First-principles data

Calculations on La<sub>2</sub>Sc<sub>3</sub>S<sub>6</sub> (space group C2/m) with r2SCAN, for the best-conducting or the mean polarisation (remark: above a zero of ε1 at 1.84 eV that is too damped to count) yield a lowest plasmon resonance energy (max-conductivity or avg. polarization) of 11.74 eV.
Calculations on PtTe<sub>2</sub> (platinum ditelluride) (space group R-3m) with r2SCAN, for the best-conducting or the mean polarisation (remark: above a zero of ε1 at 0.46 eV that is too damped to count) yield a lowest plasmon resonance energy (max-conductivity or avg. polarization) of 18.66 eV.
Calculations on YTe3 (space group Cmcm) (wavelength: 633, thickness: 10) with r2SCAN+rVV10, for the best-conducting or the mean polarisation (remark: above a zero of ε1 at 2.45 eV that is too damped to count) yield a lowest plasmon resonance energy (max-conductivity or avg. polarization) of 16.58 eV.
Calculations on Fe7Ni3 (space group C2/m) with r2SCAN, for the best-conducting or the mean polarisation yield a lowest plasmon resonance energy (max-conductivity or avg. polarization) of 7.01 eV.
With r2SCAN, for the best-conducting or the mean polarisation, we obtain for Nb<sub>3</sub>Sb (space group Pm-3n) (remark: above a zero of ε1 at 0.17 eV that is too damped to count) a lowest plasmon resonance energy (max-conductivity or avg. polarization) of 20.12 eV.
With r2SCAN, for the best-conducting or the mean polarisation, we obtain for BSb3N (space group P321) (wavelength: 633, thickness: 10) (remark: above a zero of ε1 at 5.14 eV that is too damped to count) a lowest plasmon resonance energy (max-conductivity or avg. polarization) of 12.06 eV.
With r2SCAN, for the best-conducting or the mean polarisation, we obtain for Pa<sub>2</sub>Fe<sub>3</sub>Co (space group Pmna) (remark: above a zero of ε1 at 0.42 eV that is too damped to count) a lowest plasmon resonance energy (max-conductivity or avg. polarization) of 15.76 eV.
With r2SCAN, for the best-conducting or the mean polarisation, we obtain for Zn<sub>3</sub>AlSe<sub>4</sub> (space group P-43m) a lowest plasmon resonance energy (max-conductivity or avg. polarization) of 1.53 eV.